First-principles data

Q: What does MACE-MPA-0 (machine-learned potential) give for TiHfTaGe6 (space group P2) (at 4.5 GPa) (remark: without LO-TO splitting)?
A: The highest optical phonon frequency at Γ is 295 cm-1.